{"formula": "PtPdIn", "sg": "C2/m, #12", "case": "(010) facet, film thickness 8.2 Å", "xc": "HSE", "E_vac − EF [eV]": 4.58}
{"formula": "Pd7InGe2", "sg": "I4/mmm", "case": "(100) surface, 8.0 Å film", "xc": "HSE", "E_vac − EF [eV]": 4.56}
{"formula": "ScSiTe3", "sg": "P-31m, #162", "case": "nanosheet, 1 monolayer", "xc": "r²SCAN+rVV10", "remark": "doubtful: it includes the strain energy of another functional's geometry", "heat of formation [eV per atom]": -0.74}
{"formula": "V5S8", "sg": "C2/m", "case": "Re substituting for S (site 1 of 3), 1 in 16", "xc": "r²SCAN", "remark": "doubtful", "energy of substitution [eV]": 3.90}